Calculated properties

According to r²SCAN, AuScO2 (21-30) in #194 has a γ_surf of 1.05 J m⁻².